rhombohedral Ga4IrRh2Ru (space group R-3m) was studied in r2SCAN meta-GGA, where its density of states at the Fermi energy including spin-orbit interaction equals 0.18 per eV per atom.
tetragonal Ga2AgCa2 (space group P4/mbm) was studied in r2SCAN meta-GGA, where its product of resistivity and electron mean free path along the least favourable axis equals 23.6 ×10⁻¹⁶ Ω m².
Within r2SCAN meta-GGA, monoclinic IrNi5 (space group C2/m) is found to have a net spin moment of 0.81 μ_B/atom.
monoclinic MnMgCsCl6 (space group C2) was studied in r2SCAN+U+rVV10, where its electron effective mass m* equals 8.70 m_0.
tetragonal AlNbPt2 (space group P4/mmm) was studied in r2SCAN meta-GGA, where its size of the Al NMR quadrupolar coupling CQ equals 0.257 MHz and its highest-frequency Al NQR line equals 0.077 MHz.
Within r2SCAN meta-GGA, rhombohedral HfNaAsSe (space group R3m) is found to have an atomic volume of 23.2 A^3/atom.
tetragonal CuTc2Zr3 (space group P4/mmm) was studied in r2SCAN meta-GGA, where its average partial charge on zirconium by Bader partitioning equals 1.35 e, its average partial charge on technetium by Bader partitioning equals -1.46 e and its average partial charge on copper by Bader partitioning equals -1.14 e.
Within r2SCAN shifted to the HSE06 gap, tetragonal Hg3Rb4F10 (space group I4/mmm) is found to have a refractive index extrapolated to infinite wavelength of 1.58, an electronic dielectric constant of 2.50, an optical constant n at 589 nm of 1.60, a long-wavelength birefringence of 0.000, an optical birefringence at 589 nm of 0.001 and an Abbe number Vd of 34.
LaCu2GaAl (space group P4/nmm) was studied in r2SCAN meta-GGA, where its EFG tensor eigenvalue Vzz for La equals 5.54 ×10²¹ V/m², its quadrupole asymmetry parameter for lanthanum equals 0.00, its size of the La NMR quadrupolar coupling CQ equals 27.6 MHz, its highest-frequency La NQR line equals 5.91 MHz, its EFG tensor eigenvalue Vzz for Ga equals -4.91 ×10²¹ V/m² and its quadrupole asymmetry parameter for gallium equals 0.00.
monoclinic NiCu2O4 (space group C2/c) was studied in r2SCAN+U, where its convex hull distance ΔE_hull equals 143 meV per atom and its theoretical density equals 6.11 g cm⁻³.
Within r2SCAN meta-GGA, hexagonal AuBa2Ge3 (space group P-6m2) is found to have an avg. Bader vol. (Ba) of 28.4 Å³, an avg. Bader vol. (Au) of 30.0 Å³ and an avg. Bader vol. (Ge) of 27.9 Å³.
C14H6CuN7 (space group C2221) was studied in r2SCAN+rVV10, where its electron effective mass m* equals 2.80 m_0.